DFT-PBEsol run on spinel Sn₃N₄ (Fd-3m) finished: shear modulus (Hill average) = 98.34 GPa, Young's modulus (Hill average) = 248.8 GPa, elastic constant C11 = 263.5 GPa, elastic constant C44 = 129.5 GPa, Vickers hardness (empirical estimate) = 14.85 GPa; vs experimental value: shear modulus = 64 GPa (γ, spinel, nanoindentation), Vickers hardness = 11 GPa (γ, spinel)